Computed values

Crystal	Space group	System	Theory	Calculated E_g [eV]
Cu2SiSe3	Cmc21	(100) surface, d_slab = 5.7 Å	vdW-DF3-opt1	1.14
ZnSrBa2	-	(110)-oriented film, ≈8 Å thick, Ba → Rb substitution at the outermost Ba sites	r2SCAN	0.00
IrCo2NiGa4	R-3m	(10-10) surface, 3.6 Å film	HSE06	0.00
SnPdSe3	P21/m	-	HSE06+D3(BJ)	0.00
Zn2HgS3	Imm2	-	HSE06	2.03
GaPtZr4	I422	-	HSE06	0.00
Sn2Al3RhSc3	P-62m	-	HISS	0.00
GaPd2Sc	P63/mmc	(10-10) surface, d_slab = 3.7 Å	HSE06	0.00